Task: estimate the r2SCAN shifted to the HSE06 gap result for Rb2ZnF6 (space group Fm-3m).
Answer: direct absorption at 589 nm 0.00 per μm and efficiency of an ideal solar cell 0.5 μm thick by direct absorption 14.2 %

Task: estimate the r2SCAN shifted to the HSE06 gap result for cubic CoAlCr4S8 (space group F-43m).
Answer: direct absorption at 589 nm 31 per μm and efficiency of an ideal solar cell 0.5 μm thick by direct absorption 31.0 %

Q: What does r2SCAN+rVV10 shifted to the HSE06 gap give for zinc blende cadmium selenide?
A: The direct absorption at 589 nm is 5.6 per μm and the efficiency of an ideal solar cell 0.5 μm thick by direct absorption is 30.4 %.

Task: estimate the r2SCAN shifted to the HSE06 gap result for Tl2BaO4 (space group Fd-3m).
Answer: direct absorption at 589 nm 0.00 per μm and efficiency of an ideal solar cell 0.5 μm thick by direct absorption 5.7 %

Q: What does r2SCAN+rVV10 shifted to the HSE06 gap give for cubic thallium(I) iodide?
A: The direct absorption at 589 nm is 0.00 per μm and the efficiency of an ideal solar cell 0.5 μm thick by direct absorption is 7.9 %.

Q: What does r2SCAN+rVV10 shifted to the HSE06 gap give for cubic Rb2TlRhCl6 (space group Fm-3m)?
A: The direct absorption at 589 nm is 0.00 per μm and the efficiency of an ideal solar cell 0.5 μm thick by direct absorption is 13.4 %.

Q: What does r2SCAN+U shifted to the HSE06 gap give for cubic Ra2UZrO6 (space group Fm-3m)?
A: The direct absorption at 589 nm is 0.00 per μm and the efficiency of an ideal solar cell 0.5 μm thick by direct absorption is 15.0 %.

Task: estimate the r2SCAN shifted to the HSE06 gap result for cubic Ba2GaNpO6 (space group Fm-3m).
Answer: direct absorption at 589 nm 0.00 per μm and efficiency of an ideal solar cell 0.5 μm thick by direct absorption 4.1 %

Task: estimate the r2SCAN shifted to the HSE06 gap result for cubic Ba2CdIrO6 (space group Fm-3m).
Answer: direct absorption at 589 nm 0.00 per μm and efficiency of an ideal solar cell 0.5 μm thick by direct absorption 15.4 %

Q: What does r2SCAN+U shifted to the HSE06 gap give for cubic Ra2UPuO6 (space group Fm-3m)?
A: The direct absorption at 589 nm is 0.00 per μm and the efficiency of an ideal solar cell 0.5 μm thick by direct absorption is 7.8 %.

Task: estimate the r2SCAN shifted to the HSE06 gap+SOC result for cubic Cs2PbGeCl6 (space group Fm-3m).
Answer: direct absorption at 589 nm 4.1 per μm and efficiency of an ideal solar cell 0.5 μm thick by direct absorption 28.1 %

Q: What does r2SCAN shifted to the HSE06 gap give for cubic La4Ir6O19 (space group I23)?
A: The direct absorption at 589 nm is 34 per μm and the efficiency of an ideal solar cell 0.5 μm thick by direct absorption is 24.8 %.

Task: estimate the r2SCAN+rVV10 shifted to the HSE06 gap result for cesium silver antimony bromide double perovskite (space group Fm-3m).
Answer: direct absorption at 589 nm 0.00 per μm and efficiency of an ideal solar cell 0.5 μm thick by direct absorption 4.5 %

Q: What does r2SCAN shifted to the HSE06 gap give for cubic Sr3NF3 (space group Pm-3m)?
A: The direct absorption at 589 nm is 0.00 per μm and the efficiency of an ideal solar cell 0.5 μm thick by direct absorption is 14.5 %.

Q: What does r2SCAN shifted to the HSE06 gap give for cubic EuIrAgH6 (space group F-43m)?
A: The direct absorption at 589 nm is 14 per μm and the efficiency of an ideal solar cell 0.5 μm thick by direct absorption is 28.2 %.

Task: estimate the r2SCAN shifted to the HSE06 gap result for cubic barium tin oxide (space group Pm-3m).
Answer: direct absorption at 589 nm 0.00 per μm and efficiency of an ideal solar cell 0.5 μm thick by direct absorption 4.0 %